Calculated properties

RuAl (Pm-3m), Au migration by the vacancy mechanism, starting from Au on Al's site and a vacancy of Al, whose lowest pair has Au moved to Ru's site; r2SCAN (remark: a structure wasn't relaxed in its final electronic state); net Bader charge of the Au atom in the transition state -1.43 e; μ(Au) at the transition state 0 μ_B; defect relaxation volume in the saddle-point configuration 7.2 Å^3; shortest Au-Al interatomic distance at the saddle point 2.63 Å; shortest Au-Ru interatomic distance at the saddle point 2.67 Å